Simulation summary

crystal & case & theory & remark & potential energy change ΔE$_{pot}$ from the resting slab and far-off projectile [eV] \\
\hline
clean Si(100)-p(2×2) with buckled dimers & one impact of a neutral 25 eV Ar atom, incident at 75° from the normal, on a line that passes 1.56 Å from Si at the top and 1.55 Å from Si 0.7 Å below the top, slab at 0 K, at the moment of the greatest force on the projectile & r²SCAN+rVV10 on r²SCAN geometries & not checked against measurements; one trajectory, not a mean & 2.87 \\
bare Mo(110) & one impact of a neutral 50 eV Ar atom, incident along the normal, aimed at a point 0.1 Å from the middle of the widest gap between the top atoms, on a line that passes 1.56 Å from Mo at the top and 1.72 Å from Mo at the top, slab at 0 K, at the moment of the greatest force on the projectile & r²SCAN+rVV10 on r²SCAN geometries & not checked against measurements; one trajectory, not a mean & 28.13 \\
β polymorph of Si$_{3}$N$_{4}$ with 6.0 NH$_{2}$ and 6.0 NH per nm² on its (0001) facet & one impact of a neutral 50 eV Ar atom, incident along the normal, on a line that passes 1.55 Å from H 0.1 Å above the top and 0.40 Å from H 0.8 Å below the top, slab at 0 K, at the moment of the greatest force on the projectile & RPBE on r²SCAN geometries & not checked against measurements; one trajectory, not a mean & 15.65 \\
hydroxylated monoclinic-HfO$_{2}$($\bar{1}$11) carrying 2.3 terminal and 2.3 bridging OH/nm², after 4.6/nm² substitutions of F for OH & one impact of a neutral 50 eV Ar atom, incident along the normal, aimed at a point 0.1 Å from the highest Hf atom, on a line that passes 1.88 Å from F 0.6 Å above the top and 0.10 Å from Hf 0.4 Å below the top, slab at 0 K, at the moment of the greatest force on the projectile & r²SCAN+rVV10 on r²SCAN geometries & not checked against measurements; the pseudopotentials make the closest collision's repulsion too high; one trajectory, not a mean & 41.35 \\
rearranged form of amorphous Al2O3 with F & one impact of a neutral 35 eV Ar atom, incident along the normal, aimed at a point 0.1 Å from the highest Al atom, on a line that passes 0.84 Å from F 1.3 Å above the top and 0.10 Å from Al at the top, slab at 0 K, at the moment of the greatest force on the projectile & r²SCAN+rVV10 on r²SCAN geometries & not checked against measurements; one trajectory, not a mean; a learned potential made the glass & 8.79 \\
amorphous SiO2 with 2.1 OSiMe3 and 2.1 OH per nm² & one impact of a neutral 25 eV Ar atom, incident along the normal, on a line that passes 1.65 Å from H 1.5 Å above the top and 0.92 Å from O 1.2 Å below the top, slab at 0 K, at the moment of the greatest force on the projectile & PBEsol on r²SCAN geometries & not checked against measurements; one trajectory, not a mean; a learned potential made the glass & 6.50 \\
dimerized Si$_{0.5}$Ge$_{0.5}$(100) (2×1) with one Cl adsorbed on every dimer atom & one impact of a neutral 25 eV Kr atom, incident along the normal, aimed at a point 0.1 Å from the highest Si atom, on a line that passes 0.64 Å from Cl 1.9 Å above the top and 0.10 Å from Si at the top, slab at 0 K, at the moment of the greatest force on the projectile & RPBE on r²SCAN geometries & not checked against measurements; one trajectory, not a mean & 8.53 \\
clean Cu(111) & one impact of a neutral 25 eV Xe atom, incident along the normal, aimed at a point 0.1 Å from the highest Cu atom, on a line that passes 0.10 Å from Cu at the top and 1.36 Å from Cu 2.1 Å below the top, slab at 0 K, at the moment of the greatest force on the projectile & DFT-r2SCAN & not checked against measurements; one trajectory, not a mean & 9.54 \\
single-layer WSe$_{2}$ & one impact of a neutral 25 eV H atom, incident along the normal, on a line that passes 0.51 Å from Se at the top and 1.48 Å from W 1.7 Å below the top, slab at 0 K, at the moment of the greatest force on the projectile & r²SCAN+rVV10 on r²SCAN geometries & not checked against measurements; the pseudopotentials make the closest collision's repulsion too low; one trajectory, not a mean & 23.40 \\
free sheet of graphene & one impact of a neutral 25 eV Ar atom, incident along the normal, aimed at a point 0.1 Å from the middle of the widest gap between the top atoms, on a line that passes 1.32 Å from C at the top and 1.36 Å from C at the top, slab at 0 K, at the moment of the greatest force on the projectile & PBEsol on r²SCAN geometries & not checked against measurements; one trajectory, not a mean & 13.65 \\
GaN(0001) with three Cl for every four top Ga atoms & one impact of a neutral 5 eV H atom, incident along the normal, on a line that passes 1.42 Å from Cl 1.8 Å above the top and 0.16 Å from Ga 0.1 Å below the top, slab at 0 K, at the moment of the greatest force on the projectile & RPBE on r²SCAN geometries & not checked against measurements; one trajectory, not a mean & 4.08 \\